DFT results

Compound, Case, Theory, Remark, "Core-level N 1s binding energy (from the vacuum level of the adsorbate-free surface, calibrated to one measured line) [eV]"
aminated m-HfO₂(001) with 3.8 bridging NH₂/nm² and 3.8 bridging OH/nm², "surface N atom (bonded to H and 2 Hf, and to Mo of the adsorbate; 0.1 Å above the adsorbate-free surface's top heavy atom) beside the adsorbed product of the step N-H* + MoO2Cl2 → N-MoO2Cl* + HCl, coverage 0.95 per nm²", PBEsol ΔSCF on r²SCAN+rVV10 geometries, "its lab check passed, but had no case like this; the surface is metastable, as it has a lower form; the product may have lower forms", 401.74